First-principles data

According to PBEsol, a 2D sheet of ordered ZrTe<sub>0.5</sub>Se<sub>1.5</sub> has a calculated energy band gap of 0.0 eV. According to HSE06@PBE, a neutral N vacancy defect in BaC<sub>2</sub>N<sub>2</sub>S<sub>2</sub> (space group C2/c, #15) (calculated in a cell of 28 atoms) has a calculated widest gap in the density of states around E<sub>F</sub> of 2.380 eV, a calculated energy gap between occupied and unoccupied states of 1.395 eV, a total spin magnetic moment of the cell of 1 μB and a maximum local spin moment of 0.200 μB. At the PBE level, the (100) surface of YSc4N5 (space group C2/m) (18.8 Å film) shows an EA of 3.5 eV. According to PBEsol, the (11-20) surface of KTiSe2 (space group R3m) (7.5 Å film) has a net magnetic moment μ of 0.2 Bohr magnetons per atom. At the rev-vdW-DF2 level, the (110) face of chalcopyrite GaCuSe<sub>2</sub> (8.0 Å thick) shows an EA of 4.2 eV. When GaCuSe2 (I-42d) is measured, the electron affinity is 4 eV. According to PBEsol, the (001) face of KSbO<sub>2</sub> (space group C2/c, #15) (6.9 Å thick) has an EA of 2.6 eV. At the PBEsol0 level, ZrTi3O8 (space group C222) shows a calculated widest gap in the density of states around E<sub>F</sub> of 4.445 eV and a calculated energy gap between occupied and unoccupied states of 4.445 eV. According to HSE06+D3(BJ), a neutral Se vacancy defect in Th<sub>2</sub>N<sub>2</sub>Se (space group I4/mmm, #139) (calculated in a cell of 25 atoms) has a calculated widest gap in the density of states around E<sub>F</sub> of 1.685 eV and a calculated energy gap between occupied and unoccupied states of 0.891 eV. According to PBE+D3(BJ), Ga2SbAs (space group P4mm) has an enthalpy of formation of 0.0 eV per atom. At the AM05 level, a sheet of Hf2Zr2S4TeSe3 (remark: doubtful: the gap is so narrow that the bands may be crossed or inverted) shows a calculated energy band gap of 0.1 eV. At the rev-vdW-DF2 level, BiSnSbTe<sub>4</sub> (space group R3m, #160) shows a unit-cell edge length a of 4.407 Å, a lattice constant c of 41.57 Å, a D<sub>calc</sub> of 6.840 g cm⁻³, an avg. NN distance r<sub>NN</sub> of 3.103 Å and an average interlayer spacing of 13.86 Å. At the LDA level, the (001) face of ZnS<sub>2</sub> (space group Pa-3, #205) (12.0 Å thick) (remark: doubtful: it includes the strain energy of another functional's geometry) shows a surface energy γ of 0.5 J/m2. According to PBEsol, the (11-20) face of Ca<sub>2</sub>NCl (space group P-3m1, #164) (5.4 Å thick) has a surface energy γ of 1.1 J/m2. According to PBEsol, Li substituting for Zn in ZnMgSiO<sub>4</sub> (space group Imma, #74) (1 in every 4 substituted) has a unit-cell edge length a of 5.652 Å, a cell parameter along the b axis of 5.779 Å, a lattice constant c of 8.101 Å, a doped-site bond distance d<sub>avg</sub>, averaged over the 6 nearest neighbours of 2.093 Å and a ΔV/V (per-atom volumes) of -1.134 %. According to PBEsol, Si<sub>6</sub>CSnGe<sub>4</sub> (space group Cm, #8) (remark: doubtful: it includes the strain energy of another functional's geometry) has an enthalpy of formation of 0.2 eV per atom. According to PBE, Nb<sub>3</sub>AsP<sub>2</sub> (space group Cm, #8) (remark: doubtful: it includes the strain energy of another functional's geometry) has an enthalpy of formation of -0.9 eV per atom. According to optB86b-vdW, ordered CdBiO<sub>2</sub>Br<sub>0.5</sub>Cl<sub>0.5</sub> (space group Pm, #6) has a hole effective mass m<sub>h</sub>* harmonically averaged over directions of 2.250 m_0. According to PBEsol, the (001) surface of rock-salt HfN (space group Fm-3m) (13.6 Å film) has an E<sub>vac</sub> − E<sub>F</sub> of 2.4 eV. When HfN (Fm-3m) is measured, the work function is 3.7 eV. At the HSE06+D3(BJ) level, the (001) surface of LiF (space group Fm-3m) (5.9 Å film) shows a calculated energy band gap of 8.4 eV. In the lab, bulk LiF (rock salt, Fm-3m) shows a band gap of 13.7 eV (mostly low-temperature values). At the PBEsol level, the (10-10) face of wurtzite CdSe (space group P6<sub>3</sub>mc, #186) (7.4 Å thick) shows a VBM depth below vacuum of 5.7 eV. Experiment gives CdSe (wurtzite, P63mc) an ionisation energy of 6.5 eV. At the r2SCAN level, the (100) face of TaAs<sub>2</sub> (space group C2/m, #12) (4.1 Å thick) shows an avg. NN distance r<sub>NN</sub> of 2.595 Å, a separation of the film's two opposite outermost atomic planes of 3.328 Å and a shortest interatomic distance of 2.538 Å. According to PBE, a neutral C vacancy defect in InTi<sub>2</sub>C MAX phase (pure-element reservoirs, 32-atom supercell) (remark: doubtful: it includes the strain energy of another functional's geometry) has an E<sub>form</sub> of 3.3 eV. According to LDA, a 2D sheet of BiAgOCl<sub>2</sub> (space group Cmcm, #63) (2-layer-thick film) (remark: doubtful: the cells may differ in a second way, such as a distortion that only some of them made, so their differences needn't come from the stated change) has a conduction-band effective mass of 0.57 m_0. At the MEAM (force field) level, the (10-10) face of hexagonal close-packed Pd (14.1 Å thick) shows a surface energy γ of 1.4 J/m2. In the lab, Pd (fcc, Fm-3m) shows a mean surface energy of 2.1 J/m².